First-principles data

formula & theory & remark & reaction energy without zero-point or thermal corrections [eV] & reaction free energy at 200 °C with each gas at 1 bar [eV] & reaction free energy at 300 °C with each gas at 1 bar [eV] & reaction free energy at 400 °C with each gas at 1 bar [eV] \\
\hline
reaction Co(EtCp)2(g) + H2(g) + 2 SiH4(g) → CoSi2(s) + 7 C2H4(g) & rev-vdW-DF2 & this method missed its lab check, putting depositions too far uphill & 0.15 & -2.01 & -2.54 & -3.06 \\